Computed values

At the r²SCAN level, a Ga atom (bonded to 4 O; 3.54 Å from the defect) at an O vacancy (charge 0; the missing O was bonded to 1 In, 1 Ga and 2 Zn; nearest metals Ga at 1.6 Å, Zn at 1.9 Å, Zn at 2.5 Å, In at 2.5 Å and Ga at 3.5 Å) in amorphous InGaZnO4 cooled from the melt at 3 K/ps (remark: not checked against measurements; a learned potential made the glass; with the core hole its sign may differ) shows an initial-state chemical shift of the Ga 1s binding energy from its mean in the defect-free film of -0.24 eV and a Ga 1s binding energy shift in the initial-state approximation, relative to the same atom without the defect of 0.04 eV.